First-principles data

HSE06 run on ordered Hf₀.₅Zr₀.₂₅Ti₀.₂₅S₂, freestanding sheet finished: ionization potential (IP) = 6.73 eV
PW91 run on molybdenum mononitride (MoN) [P6₃/mmc, No. 194], O_{N}, 1/16 substitution (remark: doubtful: it includes the strain energy of another functional's geometry) finished: substitutional energy = -0.59 eV
LDA run on BrPZn₂ [P3m1, No. 156], freestanding sheet, thickness of 4 layers finished: workfunction = 4.31 eV
LDA run on BScSe₃ [I4̄m2, No. 119], Co_{B}, at a (001) biaxial strain of -1.5% (ordered structure's axes), site fraction 1/5 (remark: doubtful: the average over energy may be far from the value at the Fermi level itself, and can even change the other way) finished: average DOS within approximately ±0.4 eV of the Fermi level = 0.361 states/eV per atom
PBE+D3(BJ) run on indium gallium nitride InGa₂N₃ [Cm, No. 8], (010)-oriented surface, 5.0 Å thick layer finished: CBM depth below vacuum = 4.30 eV
PBEsol run on C40 TaSi2 [P6422], (0001) surface, 8.7 Å film finished: average DOS within approximately ±0.2 eV of the Fermi level = 0.735 states/eV per atom
PBE run on lithium copper phosphide LiCu₂P₂ [I4/mmm, No. 139], (100)-oriented surface, 5.8 Å thick layer finished: computed band gap = 0.00 eV
r²SCAN run on ilmenite-type zinc metatitanate [R3̄, No. 148], (101̄1)-oriented surface, 8.4 Å thick layer finished: ionization potential (IP) = 6.97 eV
PBEsol run on ordered Sn₀.₅Ge₀.₅Sb₂Te₂Se₂, freestanding sheet (remark: doubtful: the gap is so narrow that the bands may be crossed or inverted) finished: computed band gap = 0.14 eV
PBEsol run on HfSnS4 [P-3m1], neutral Hf vacancy, 24-atom cell, from the pure elements (remark: doubtful: it includes the strain energy of another functional's geometry) finished: E_f = 9.26 eV
HSE06@PBE run on GeSi₄Sn [Imm2, No. 44], (010)-oriented surface, 8.0-Å-thick slab passivated with hydrogen finished: computed band gap = 1.52 eV
r²SCAN run on AlCSiTa [R3m, No. 160], neutral V_{Si}, periodic cell with 28 atoms finished: average nearest-neighbor outward relaxation at the defect site = -0.033 Å, maximum host-atom displacement = 0.217 Å
BLYP run on barium titanium niobium oxide Ba₂TiNbO₆ [P4/mmm, No. 123] finished: average DOS within approximately ±0.4 eV of the Fermi level = 0.228 states/eV per atom
PBEsol run on NiCu [P-6m2], (11-20) surface, 6.2 Å film finished: average DOS within approximately ±0.2 eV of the Fermi level = 1.061 states/eV per atom, spin polarization ratio near the Fermi energy = -50.58 %, largest local spin magnetic moment μ_spin = 0.461 μ_B
PBE+D3(BJ) run on VSnSe4 [P2/m] finished: unit-cell parameter a = 5.675 Å, unit-cell parameter b = 3.559 Å, c = 6.641 Å, mass per unit volume = 6.014 g/cm^3, average nearest-neighbor distance ⟨d_NN⟩ = 2.539 Å, conventional-cell β = 91.70 °
PBE+D3(BJ) run on tetragonal BiOI [P4/nmm], sheet, 1 layer finished: energy of cleavage = 0.31 J/m^2
PBEsol run on AlGa₄N₄P [Imm2, No. 44] finished: cell volume per atom = 12.7 Å³ per atom
PBE run on As₄Sb [C2/m, No. 12], Si_{Sb}, 1/6 substitution finished: average DOS within approximately ±0.4 eV of the Fermi level = 0.166 states/eV per atom
r²SCAN run on Cr2O3 [R-3c], Zn substituting for Cr, 1 in 16 finished: unit-cell parameter a = 4.963 Å, c = 13.63 Å, mean dopant–neighbour distance over the 6 closest atoms = 2.093 Å, change in cell volume per atom = 0.073 %
r²SCAN run on In2AuSb3 [Cm], Cd substituting for In, 1 in 10 finished: average DOS within approximately ±0.4 eV of the Fermi level = 0.465 states/eV per atom
PBE run on ordered W₀.₅Mo₀.₅Si₂, (010)-oriented slab, ~8 Å slab cut parallel to {001} of the tetragonal parent structure, with Ge occupying the outermost Si sites finished: computed band gap = 0.00 eV
PW91 run on L12 Ag₃Au [Pm3̄m, No. 221] finished: cell volume per atom = 18.1 Å³ per atom
r²SCAN+D3(BJ) run on MoS₃Se₃W₂ [Cm, No. 8] finished: average layer spacing d_avg = 6.393 Å
PBEsol run on ordered Ta₀.₅Nb₀.₅N [P6̄m2, No. 187], neutral V_{Ta}, supercell size: 32 atoms, reference: pure elements (remark: doubtful: it includes the strain energy of another functional's geometry) finished: E_f = 4.29 eV